First-principles data

1. In$_{0.1875}$Al$_{0.1875}$Ga$_{0.625}$As$_{0.3125}$Sb$_{0.6875}$/In$_{0.5}$Al$_{0.0625}$Ga$_{0.4375}$Sb interface on GaSb(001): HSE06 + SOC conduction band offset of In$_{0.5}$Al$_{0.0625}$Ga$_{0.4375}$Sb with respect to In$_{0.1875}$Al$_{0.1875}$Ga$_{0.625}$As$_{0.3125}$Sb$_{0.6875}$ 0.113 eV, valence band offset of In$_{0.1875}$Al$_{0.1875}$Ga$_{0.625}$As$_{0.3125}$Sb$_{0.6875}$ with respect to In$_{0.5}$Al$_{0.0625}$Ga$_{0.4375}$Sb -0.325 eV, calculated energy gap of In$_{0.1875}$Al$_{0.1875}$Ga$_{0.625}$As$_{0.3125}$Sb$_{0.6875}$ 0.607 eV, calculated energy gap of In$_{0.5}$Al$_{0.0625}$Ga$_{0.4375}$Sb 0.396 eV
2. orthorhombic Ca$_{3}$VN$_{3}$ (100) with an orthorhombic MgTi$_{2}$O$_{5}$ (110) overlayer: r2SCAN+rVV10 with HSE06 band edges valence band offset of MgTi$_{2}$O$_{5}$ with respect to Ca$_{3}$VN$_{3}$ -3.30 eV, conduction band offset of MgTi$_{2}$O$_{5}$ with respect to Ca$_{3}$VN$_{3}$ -0.75 eV
3. trigonal Se (10$\bar{1}$0) deposited on hexagonal Al$_{5}$C$_{3}$N (0001): r2SCAN+rVV10 work of separation 0.38 J m⁻², minimum distance across the interface d$_{min}$ 2.69 Å, interfacial dipole 0.22 eV
4. NaSb0.25Ta0.75O3/Sr0.5Pb0.5Ti0.75Ge0.25O3 interface on NaSb0.25Ta0.75O3(001): a dielectric-dependent hybrid + SOC valence band offset of NaSb0.25Ta0.75O3 with respect to Sr0.5Pb0.5Ti0.75Ge0.25O3 -1.703 eV, calculated energy gap of NaSb0.25Ta0.75O3 4.882 eV, calculated energy gap of Sr$_{0.5}$Pb$_{0.5}$Ti$_{0.75}$Ge$_{0.25}$O$_{3}$ 2.644 eV